First-principles data

| crystal | system | functional | remark | solute contribution to the specific grain boundary resistance [fΩ m²] | resistance-area product [fΩ m²] | R̄ [%] | Landauer conductance per unit cross-sectional area [×10¹⁵ S/m²] |
|---|---|---|---|---|---|---|---|
| Zn at the Σ3 (112)[1-10] symmetric tilt grain boundary in fcc Ir | substituting for Ir, 1.38 solute atoms per nm² | PBEsol + spin-orbit coupling + Landauer transport | the same calculation in r2SCAN missed its lab check on pure metals' clean boundaries; may not be converged | 0.112 | 0.714 | 57.6 | 0.8064 |
| Co substituting for Al at the Σ9 (221)[1-10] symmetric tilt grain boundary in CsCl-type RuAl | 1.25 solute atoms per nm² | PBEsol + Landauer transport | the same calculation in r2SCAN missed its lab check on pure metals' clean boundaries; what a magnetic solute adds depends strongly on the functional; the functionals differ on the solute's moment; may not be converged | 0.189 | 1.01 | 58.1 | 0.5767 |
| Si at the Σ11 (332)[1-10] STGB of Cu (fcc) | substituting for Cu, 0.83 solute atoms per nm² | LAK + Landauer transport | the same calculation in r2SCAN missed its lab check on pure metals' clean boundaries; may not be converged | 0.023 | 0.210 | 19.0 | 0.9070 |
| W substituting for Ni at the Σ3 (111)[1-10] symmetric tilt grain boundary in CsCl-type NiAl | 7.04 solute atoms per nm² | LAK + Landauer transport | the same calculation in r2SCAN missed its lab check on pure metals' clean boundaries; may not be converged | -0.090 | 0.627 | 40.3 | 0.6428 |
| Ni at the Σ3(112)[1-10] symmetric tilt GB in fcc Rh | substituting for Rh, 1.41 solute atoms per nm² | LDA + Landauer transport | the same calculation in r2SCAN missed its lab check on pure metals' clean boundaries; what a magnetic solute adds depends strongly on the functional; the functionals differ on the solute's moment; may not be converged; its magnetic state is unsure | 0.009 | 0.393 | 47.4 | 1.208 |
| Ta at the Σ5 (210)[001] symmetric tilt boundary in body-centred cubic W | substituting for W, 1.11 solute atoms per nm² | r2SCAN + Landauer transport | this method missed its lab check on pure metals' clean boundaries; may not be converged | -0.020 | 1.40 | 54.4 | 0.3887 |
| Ag at the Σ19 (116)[1-10] symmetric tilt grain boundary in bcc Mo | substituting for Mo, 3.27 solute atoms per nm² | LAK + Landauer transport | the same calculation in r2SCAN missed its lab check on pure metals' clean boundaries; may not be converged | 0.061 | 0.957 | 53.3 | 0.5572 |